Simulation summary

We ran DFT (PBEsol) on ZrSnSi<sub>2</sub>O<sub>8</sub> [Immm] and found that its electron effective mass m* is 0.36 m_e.